Calculated properties

When thermal (non-plasma) ALD of Cu on Cu(111): Cu(P(CH<sub>3</sub>)<sub>3</sub>)(acac) followed by SiH(CH<sub>3</sub>)<sub>3</sub> (doses: 10 Pa for 2 s then 100 Pa for 10 s, with 5 s purges, acac: acetylacetonate) is calculated with a mean-field microkinetic model on rev-vdW-DF2 (worse than guessing on published processes) (remark: this model missed its lab check; the model has no sink for the precursor's carbon, so any that stays limits growth; unlimited, CVD-like growth from an endless supply of gas), the net Cu growth per cycle at 100 °C is 21000 atoms/nm².